{"formula": "trigonal GST225", "xc": "r²SCAN+rVV10", "formation energy per atom [eV atom⁻¹]": -0.1, "experiment": "formation enthalpy -96.16 kJ/mol (layered tetradymite-like, 298 K, silver-saturated, extrapolated from 455-505 K, EMF of galvanic cells)"}
{"formula": "Ca18Ga17SbSe18S27", "sg": "#156", "xc": "vdW-DF-cx", "formation energy per atom [eV atom⁻¹]": -1.3}